| formula | symmetry | case | theory | remark | electron affinity χ [eV] |
|---|---|---|---|---|---|
| AlGa2As2Sb | P3m1 | (11-20)-oriented surface, 10.3-Å-thick slab | LDA | - | 4.45 |
| GaInS2 | - | 2D form | PBEsol | doubtful | 4.55 |